Simulation summary

Calculations on Ag$_{3}$Zn$_{2}$Al$_{2}$ (P-1) with r²SCAN yield a bare intraband plasma frequency ħω_p of 7.35 eV, a minimum unscreened plasma energy over polarizations of 6.50 eV, a first (lowest) plasmon energy of 10.54 eV, a −Re(ε)/Im(ε) at a wavelength of 633 nm of 0.86, a solar absorptivity of the opaque material of 21 % and a visible transmittance T$_{vis}$ at a film thickness of 10 nm of 16 %.
Calculations on MgCoIrGa (F-43m) with r²SCAN yield a bare intraband plasma frequency ħω_p of 4.82 eV, a first (lowest) plasmon energy of 18.71 eV, a −Re(ε)/Im(ε) at a wavelength of 633 nm of 0.43, a solar absorptivity of the opaque material of 38 %, a visible transmittance T$_{vis}$ at a film thickness of 10 nm of 25 % and an average interband dielectric loss factor ε″ over the 800–2500 nm band of 30.
Calculations on HfCu2Zn3 (P6/mmm) with r²SCAN yield a bare intraband plasma frequency ħω_p of 4.86 eV, a minimum unscreened plasma energy over polarizations of 4.31 eV, a first (lowest) plasmon energy of 12.93 eV, a −Re(ε)/Im(ε) at a wavelength of 633 nm of 0.42, a solar absorptivity of the opaque material of 38 % and a visible transmittance T$_{vis}$ at a film thickness of 10 nm of 30 %.
With r²SCAN, we obtain for AuSnF (C2) a bare intraband plasma frequency ħω_p of 3.88 eV, a minimum unscreened plasma energy over polarizations of 2.75 eV, a solar absorptivity of the opaque material of 49 %, a visible transmittance T$_{vis}$ at a film thickness of 10 nm of 31 %, a spectral width of the hyperbolic regime of 0.00 eV and an average interband dielectric loss factor ε″ over the 800–2500 nm band of 16.
With r²SCAN, we obtain for Ni$_{5}$AlAs$_{2}$ (Immm) a bare intraband plasma frequency ħω_p of 4.25 eV, a minimum unscreened plasma energy over polarizations of 3.21 eV, a first (lowest) plasmon energy of 19.47 eV, a −Re(ε)/Im(ε) at a wavelength of 633 nm of 0.49, a solar absorptivity of the opaque material of 39 % and a visible transmittance T$_{vis}$ at a film thickness of 10 nm of 33 %.
With r²SCAN, we obtain for Y4Mg3Ag (P4/mmm) a bare intraband plasma frequency ħω_p of 3.35 eV, a first (lowest) plasmon energy of 11.21 eV, a −Re(ε)/Im(ε) at a wavelength of 633 nm of 0.19, a solar absorptivity of the opaque material of 44 %, a visible transmittance T$_{vis}$ at a film thickness of 10 nm of 32 % and a spectral width of the hyperbolic regime of 0.00 eV.
Calculations on Ca2YSnO (P4/mmm) with r²SCAN yield a bare intraband plasma frequency ħω_p of 3.19 eV, a minimum unscreened plasma energy over polarizations of 3.13 eV, a first (lowest) plasmon energy of 8.66 eV, a solar absorptivity of the opaque material of 61 %, a visible transmittance T$_{vis}$ at a film thickness of 10 nm of 47 % and a spectral width of the hyperbolic regime of 0.00 eV.
Calculations on CaPdCuP$_{2}$ (I-4m2) with r²SCAN yield a bare intraband plasma frequency ħω_p of 4.54 eV, a minimum unscreened plasma energy over polarizations of 4.45 eV, a first (lowest) plasmon energy of 16.47 eV, a solar absorptivity of the opaque material of 54 %, a visible transmittance T$_{vis}$ at a film thickness of 10 nm of 36 % and a spectral width of the hyperbolic regime of 0.10 eV.